With HSE06, we obtain for a Cd-on-Si substitution in 4H-SiC (4H polytype, charge +1, spin 3/2, on the hexagonal site of Si, about C3v symmetry, nucleus: C with 4 Si at 1.88 to 1.89 Å, 2.88 Å from the atom with the most spin, mean of 3 alike, the lower in isotropic coupling's size of 2 such) a carbon-13 contact hyperfine coupling of 3.38 MHz, a dipolar part of the ¹³C hyperfine interaction, (A∥ − A_iso)/2 of 1.62 MHz, a Voronoi atomic spin population ρ of 0.043 electrons, an integrated s spin density inside the atomic PAW sphere of 0.002 electrons and a PAW-sphere p spin population of the atom of 0.025 electrons. Calculations on wurtzite GaN alloyed with Zn and Ti at 16.7% and 16.7% of the cation sites, respectively ((0001) layer under equibiaxial strain of -2%, one Ga32Zn8Ti8N48 special quasi-random cell, domain-wall-free polarity inversion through the h-BN-like layered structure) with r2SCAN+rVV10 (remark: not checked against measurements) yield a polarisation switching barrier of 519.3 meV per formula unit, an energy of the switched state relative to the initial state, with the dopant sites unchanged of 0.1 meV per formula unit and a ½ΔP on switching, c-axis component of 138.7 μC cm⁻². Calculations on the bimolecular gas-phase exchange Ta(CH3)F4 + Al(CH3)3 → Ta(CH3)2F3 + Al(CH3)2F with ωB97M-V//ωB97X-D3(BJ) (remark: not checked against measurements) yield a ΔrH(298 K) of -20.0 kJ/mol, a Gibbs free energy change for the reaction at 100 °C and 1 bar of -22.5 kJ/mol, a Gibbs free energy change for the reaction at 200 °C and 1 bar of -23.4 kJ/mol, a Gibbs free energy change for the reaction at 300 °C and 1 bar of -24.4 kJ/mol and a Gibbs free energy change for the reaction at 400 °C and 1 bar of -25.4 kJ/mol. With r2SCAN with HSE06 band edges, we obtain for a P-on-O substitution in beta-Ga2O3 (4i site, CN = 3 (Ga), mean d = 1.87 Å) (remark: an unsure finite-size correction; the host's gap may be too narrow; this method missed its lab check) a transition level ε(5+/+) measured from the VBM of 2.22 eV and a transition level ε(5+/+) measured down from the CBM of 1.97 eV. With r2SCAN-D4/SMD//B3LYP-D4, we obtain for aqueous Ge-O scission with H2O2 as the etching species (no O-O cleavage, Ge(SiH3)3-OH cluster for SiGe) (3 additional explicit water molecules, 1 M etchant, direct pathway without adduct formation) (remark: this method missed its lab check) a reactant-complex free energy at 25 °C, referenced to the free reactants of 14.4 kJ/mol, a Gibbs free energy of the transition state (Ge–O formation, Ge–O cleavage and 4 H transfers) relative to the separated reactants at 25 °C of 82.7 kJ/mol and a ΔG(separated reactants → product complex) at 25 °C of 13.0 kJ/mol. Calculations on the reaction Hf(HN(CH3)2)(N(CH3)2)3(NH)* → Hf(N(CH3)2)3(NH)* + HN(CH3)2* on Hf/N-terminated HfN(100) with r2SCAN+rVV10//rev-vdW-DF2 (remark: this method puts whole depositions too far uphill) yield an energy change of the surface reaction, each species adsorbed on its own of -0.45 eV. With r2SCAN on HSE06 geometries, we obtain for B on Mg's site next to F on O's site in MgO [Fm-3m] (charge -1, spin 1/2, about Cs symmetry, nucleus: O with 1 B at 1.41 Å and 5 Mg at 2.01 to 2.42 Å, 1.41 Å from the atom with the most spin) (remark: in a test radical the isotropic part was over 25% off the all-electron value) an isotropic ¹⁷O hyperfine constant A_iso of -24.9 MHz and a uniaxial hyperfine constant b of the oxygen-17 nucleus (A∥ = a + 2b) of -14.7 MHz. Calculations on PtF3 adsorbed on Si-terminated PtSi(011) (axes b < a < c) precovered with 12.7 Pt per nm² (1.58 nm² cell) with RPBE//rev-vdW-DF2 (remark: the same calculation in rev-vdW-DF2 missed its lab check on clean surfaces; the surface itself rearranges; a bond is so stretched that an adsorbate may be little more than its pieces; the layer rearranges into a lower form than its reference; an adsorbed state may be short-lived; the layer has a lower arrangement that the search missed; the layer is metastable) yield a binding energy to the surface (negative if bound) of -2.79 eV. With r2SCAN+rVV10, we obtain for the etch step F(g) → F (on the site's own Ge), with the surface's Ge-Ge (the named bond) parted (the first reaction of F• near the Ge-Ge chain bond of (*Ge)(*GeF)GeF2; once the site has reacted with 1 F2) on F-terminated Ge(110) with one F per top-layer Ge atom (lateral cell area of 1.36 nm²) a Ge-F distance of the newly formed bond in the product of 1.72 Å. With binary-encounter-Bethe (BEB) theory on G0W0 levels//ωB97X-D3(BJ), we obtain for gaseous N2F2 (name: difluorodiazene) (remark: not checked against measurements) a total ionization cross section at an incident electron energy of 15 eV of 0.0701 Å², a total ionization cross section at an incident electron energy of 20 eV of 0.711 Å², a total ionization cross section at an incident electron energy of 30 eV of 2.33 Å², a total ionization cross section at an incident electron energy of 50 eV of 4.20 Å², a total ionization cross section at an incident electron energy of 70 eV of 5.01 Å² and a total ionization cross section at an incident electron energy of 100 eV of 5.38 Å². Calculations on Ru(cymene)(tmm) adsorbed on Ru(0001) precovered with 3.8 NH per nm² (1.59 nm² cell, cymene: p-cymene, tmm: trimethylenemethane) with RPBE//rev-vdW-DF2 (remark: the same calculation in rev-vdW-DF2 missed its lab check on clean surfaces) yield a binding energy to the surface (negative if bound) of 1.99 eV and a ΔE_ads relative to the clean surface (positive = weaker adsorption) of 0.95 eV. Calculations on a Hf-on-Ge substitution in α-quartz GeO2 [P3_121] (spin-1/2 center with charge +1 and roughly C1 symmetry) with PBEsol on HSE06 geometries yield a spin population summed over all Ge atoms of -0.02 electrons, a spin population summed over all Hf atoms of -0.02 electrons and a spin population summed over all O atoms of 1.03 electrons. Calculations on a C atom (in C4H10AlO; bonded to 3 H and C; one of 2 alike) of the adsorbed product of the step O-H* + AlMe2(OiPr) → O-AlMe(OiPr)* + CH4 on amorphous Ta2O5 with 4.7 OH per nm² (coverage 0.79 per nm²) with PBEsol ΔSCF on r2SCAN+rVV10 geometries (remark: its lab check passed, but had no case like this; one small patch, and a learned potential made the glass; the surface is metastable, as it has a lower form; the product may have lower forms) yield a C 1s binding energy (referenced to the vacuum level of the adsorbate-free surface, calibrated to one measured line) of 289.33 eV. Calculations on a Ga atom (bonded to 5 O; 3.98 Å from the defect) at an O vacancy (charge +2; the missing O was bonded to 1 In and 2 Ga; nearest metals Ga at 1.8 Å, In at 1.9 Å, Ga at 2.9 Å, Ga at 3.2 Å and In at 3.7 Å) in a-In-Ga-O (cation ratio In:Ga = 1:1) with HSE06 on r2SCAN geometries (remark: such values missed their lab check; a learned potential made the glass) yield a C_Q(⁷¹Ga) of -22.9 MHz. Calculations on interstitial C near the interface of amorphous HfO2 on amorphous InGaZn4O7 (4.3 Å into the amorphous HfO2 from interface 1, bonded to 3 O at charge +4, bonded to 1 Hf + 2 O at charge +2) with HSE06 (remark: one site in one model; one charge is only metastable; includes a wider rearrangement of the stack; not converged with the cell's size; this method missed its lab check; includes rebonding) yield a vertical trap level ET − EV(a-InGaZn4O7) for charge +3 → +4 of 1.08 eV, a relaxation energy after the vertical transition from charge +3 to +4 of 3.04 eV and a ΔQ (+4/+3) of 17.4 amu^½ Å. Calculations on an F atom (bonded to S; F-S 1.57 Å; one of 2 alike) of intact adsorbed SF4 on p(2×2)-O/Ir(111) (0.25 ML, fcc hollow) (adsorption density 0.98 nm⁻²) with PBEsol ΔSCF on r2SCAN+rVV10 geometries (remark: its lab check passed, but had no case like this; at best metastable, as a reacted form is lower) yield a binding energy of the F 1s photoemission line (zero at the Fermi level, calibrated using one measured line) of 686.14 eV.